Calculated properties

| formula | symmetry | system | theory | remark | result |
|---|---|---|---|---|---|
| GaInSSe | R3m, No. 160 | - | HSE06@PBE | - | computed band gap Eg 1.33 eV |
| MoWSe4 | C2/m, No. 12 | - | MACE-MPA-0+D3(BJ) (machine-learned potential) | - | heat of formation -0.65 eV per atom |
| zinc-blende SnGe | - | - | MS2 | - | electronic DOS in a window of about ±0.4 eV centered on the Fermi energy 0.044 states/eV per atom |
| Hf2ZrSe5Te | P3m1 | Sb substituting for Te, 1 in 4 | PBE+D3(BJ) | - | unit-cell parameter a 3.724 Å; cell length c 18.53 Å; doped-site bond distance d_avg, averaged over the 3 nearest neighbours 2.955 Å; volume change per atom -0.728 % |
| FeB-type HfSi | Pnma, No. 62 | (001) surface plane, 7.8 Å film | PBEsol | - | specific surface energy 2.58 J/m2 |
| w-AlN | - | neutral aluminum-site vacancy, 36-atom cell, Al-rich | LDA | - | energy of formation 10.21 eV |
| Al2In3P2As3 | Cm, No. 8 | - | r²SCAN | - | reciprocal of the direction-averaged inverse hole effective mass 0.207 m₀ |
| PtHfSi | Pnma, No. 62 | (010) surface plane, 7.7 Å film | LDA | doubtful: it includes the strain energy of another functional's geometry | specific surface energy 2.69 J/m2 |
| Na2SbPN4 | I-4 | - | LDA | - | heat of formation -0.60 eV per atom |
| Al3Ga3As2P4 | Cm, No. 8 | - | SevenNet-l3i5 (machine-learned potential) | - | polycrystalline P-wave velocity 5.840 km/s; aggregate shear-wave velocity VS 3.200 km/s; θD from the mean sound velocity 381.3 K |
| monoclinic LiYO2 | P21/c | (010) surface, 12.2 Å film | PBEsol | - | CBM depth below vacuum 1.54 eV |
| Ta2Nb3N5 | Amm2 | (010) surface, 14.8 Å film | PBE | - | workfunction 4.48 eV |